r2SCAN+U+rVV10 shifted to the HSE06 gap predicts that Co(HSeO3)2·2H2O (P21/c) has a threshold energy for direct absorption of 1 per micrometer of 5.25 eV, a theoretical absorption onset relative to the band gap of 0.82 eV, a threshold energy for direct absorption of 10 per micrometer of 5.82 eV, an α<sub>direct</sub> at λ = 589 nm of 0.00 per μm and a maximum theoretical PV efficiency for a 0.5-micrometer-thick absorber (direct absorption only) of 0.0 %. r2SCAN+rVV10 shifted to the HSE06 gap gives C11H16Cl4 (P21) a threshold energy for direct absorption of 1 per micrometer of 4.79 eV, a theoretical absorption onset relative to the band gap of 0.02 eV, a threshold energy for direct absorption of 10 per micrometer of 5.10 eV, an α<sub>direct</sub> at λ = 589 nm of 0.00 per μm and a maximum theoretical PV efficiency for a 0.5-micrometer-thick absorber (direct absorption only) of 0.0 %. r2SCAN+rVV10 shifted to the HSE06 gap predicts that monoclinic C<sub>16</sub>H<sub>14</sub> (P2<sub>1</sub>, #4) has a threshold energy for direct absorption of 1 per micrometer of 3.85 eV, a theoretical absorption onset relative to the band gap of 0.00 eV, a threshold energy for direct absorption of 10 per micrometer of 4.00 eV, an α<sub>direct</sub> at λ = 589 nm of 0.00 per μm and a maximum theoretical PV efficiency for a 0.5-micrometer-thick absorber (direct absorption only) of 0.2 %. r2SCAN shifted to the HSE06 gap gives Li2CePrO2Se2 (P4mm) (remark: 4f levels left out) a threshold energy for direct absorption of 1 per micrometer of 2.90 eV, a theoretical absorption onset relative to the band gap of 0.13 eV, a threshold energy for direct absorption of 10 per micrometer of 5.91 eV, an α<sub>direct</sub> at λ = 589 nm of 0.00 per μm and a maximum theoretical PV efficiency for a 0.5-micrometer-thick absorber (direct absorption only) of 4.6 %. r2SCAN shifted to the HSE06 gap gives tetragonal RbNa<sub>2</sub>Cd<sub>2</sub>F<sub>7</sub> (I4/mmm, #139) a threshold energy for direct absorption of 1 per micrometer of 6.96 eV, a theoretical absorption onset relative to the band gap of 1.57 eV, a threshold energy for direct absorption of 10 per micrometer of 7.31 eV, an α<sub>direct</sub> at λ = 589 nm of 0.00 per μm and a maximum theoretical PV efficiency for a 0.5-micrometer-thick absorber (direct absorption only) of 0.0 %. r2SCAN+rVV10 shifted to the HSE06 gap gives YHBrCl (R3m) a threshold energy for direct absorption of 1 per micrometer of 5.00 eV, a theoretical absorption onset relative to the band gap of 0.01 eV, a threshold energy for direct absorption of 10 per micrometer of 5.12 eV, an α<sub>direct</sub> at λ = 589 nm of 0.00 per μm and a maximum theoretical PV efficiency for a 0.5-micrometer-thick absorber (direct absorption only) of 0.0 %. r2SCAN shifted to the HSE06 gap+SOC gives hexagonal Sr<sub>7</sub>H<sub>12</sub>At<sub>2</sub> (P-6, #174) a threshold energy for direct absorption of 1 per micrometer of 4.20 eV, a theoretical absorption onset relative to the band gap of 0.45 eV, a threshold energy for direct absorption of 10 per micrometer of 4.47 eV, an α<sub>direct</sub> at λ = 589 nm of 0.00 per μm and a maximum theoretical PV efficiency for a 0.5-micrometer-thick absorber (direct absorption only) of 0.0 %. r2SCAN+U shifted to the HSE06 gap gives trigonal NaAlVCl<sub>6</sub> (P-31c, #163) a threshold energy for direct absorption of 1 per micrometer of 4.39 eV, a theoretical absorption onset relative to the band gap of 0.11 eV, a threshold energy for direct absorption of 10 per micrometer of 6.63 eV, an α<sub>direct</sub> at λ = 589 nm of 0.00 per μm and a maximum theoretical PV efficiency for a 0.5-micrometer-thick absorber (direct absorption only) of 0.0 %. r2SCAN shifted to the HSE06 gap gives monoclinic Bi<sub>3</sub>TiTaO<sub>9</sub> (P2<sub>1</sub>, #4) a threshold energy for direct absorption of 1 per micrometer of 4.30 eV, a theoretical absorption onset relative to the band gap of 0.22 eV, a threshold energy for direct absorption of 10 per micrometer of 4.92 eV, an α<sub>direct</sub> at λ = 589 nm of 0.00 per μm and a maximum theoretical PV efficiency for a 0.5-micrometer-thick absorber (direct absorption only) of 0.0 %. r2SCAN shifted to the HSE06 gap+SOC gives tetragonal AcBiV<sub>2</sub>O<sub>8</sub> (I-4m2, #119) a threshold energy for direct absorption of 1 per micrometer of 4.40 eV, a theoretical absorption onset relative to the band gap of 0.19 eV, a threshold energy for direct absorption of 10 per micrometer of 4.49 eV, an α<sub>direct</sub> at λ = 589 nm of 0.00 per μm and a maximum theoretical PV efficiency for a 0.5-micrometer-thick absorber (direct absorption only) of 0.0 %. r2SCAN shifted to the HSE06 gap predicts that monoclinic FrAlF<sub>4</sub>·2H<sub>2</sub>O (C2/c, #15) has a threshold energy for direct absorption of 1 per micrometer of 8.80 eV, a theoretical absorption onset relative to the band gap of 0.55 eV, a threshold energy for direct absorption of 10 per micrometer of 9.42 eV, an α<sub>direct</sub> at λ = 589 nm of 0.00 per μm and a maximum theoretical PV efficiency for a 0.5-micrometer-thick absorber (direct absorption only) of 0.0 %. r2SCAN+rVV10 shifted to the HSE06 gap predicts that triclinic (H<sub>3</sub>O)PF<sub>6</sub> (P-1, #2) has a threshold energy for direct absorption of 1 per micrometer of 10.55 eV, a theoretical absorption onset relative to the band gap of 0.74 eV, a threshold energy for direct absorption of 10 per micrometer of 11.07 eV, an α<sub>direct</sub> at λ = 589 nm of 0.00 per μm and a maximum theoretical PV efficiency for a 0.5-micrometer-thick absorber (direct absorption only) of 0.0 %. r2SCAN shifted to the HSE06 gap gives LiEu3SiO4Cl3 (Pmna) a threshold energy for direct absorption of 1 per micrometer of 3.22 eV, a theoretical absorption onset relative to the band gap of 0.41 eV, a threshold energy for direct absorption of 10 per micrometer of 3.68 eV, an α<sub>direct</sub> at λ = 589 nm of 0.00 per μm and a maximum theoretical PV efficiency for a 0.5-micrometer-thick absorber (direct absorption only) of 2.9 %. r2SCAN+rVV10 shifted to the HSE06 gap gives monoclinic CdGa<sub>2</sub>Se<sub>2</sub>S<sub>2</sub> (C2, #5) a threshold energy for direct absorption of 1 per micrometer of 2.89 eV, a theoretical absorption onset relative to the band gap of 0.10 eV, a threshold energy for direct absorption of 10 per micrometer of 3.83 eV, an α<sub>direct</sub> at λ = 589 nm of 0.00 per μm and a maximum theoretical PV efficiency for a 0.5-micrometer-thick absorber (direct absorption only) of 6.1 %. r2SCAN+rVV10 shifted to the HSE06 gap predicts that orthorhombic FrNdCdSe<sub>3</sub> (Cmcm, #63) (remark: 4f levels left out) has a threshold energy for direct absorption of 1 per micrometer of 2.97 eV, a theoretical absorption onset relative to the band gap of 0.10 eV, a threshold energy for direct absorption of 10 per micrometer of 3.39 eV, an α<sub>direct</sub> at λ = 589 nm of 0.00 per μm and a maximum theoretical PV efficiency for a 0.5-micrometer-thick absorber (direct absorption only) of 4.9 %. r2SCAN shifted to the HSE06 gap predicts that PbAl<sub>2</sub>Si<sub>2</sub>O<sub>8</sub> feldspar has a threshold energy for direct absorption of 1 per micrometer of 6.16 eV, a theoretical absorption onset relative to the band gap of 0.21 eV, a threshold energy for direct absorption of 10 per micrometer of 6.37 eV, an α<sub>direct</sub> at λ = 589 nm of 0.00 per μm and a maximum theoretical PV efficiency for a 0.5-micrometer-thick absorber (direct absorption only) of 0.0 %.